First-principles data

TASK gives a near-interface V_S–H defect in an a-Al₂O₃/ML MoS₂ stack (1.5 Å from interface 1, on the MoS₂ monolayer side) (remark: one site in one model; one charge is only metastable; the same calculation in HSE06 missed its lab check) a defect level (-1/-2) above the valence band edge of monolayer MoS₂ of 2.33 eV.
TASK predicts that S-on-O substitution near the interface between an amorphous HfO₂ overlayer and a MoS₂ monolayer (site in the amorphous HfO₂ film, 1.4 Å off interface 2, CN = 3 (Hf)) (remark: one site in one model; a metastable level in HSE06; the glass itself may hold the carrier; includes a wider rearrangement of the stack; not converged with the cell's size; an unsure charge correction; the same calculation in HSE06 missed its lab check) has a defect level (+6/+5) above the valence band edge of monolayer MoS₂ of 0.28 eV.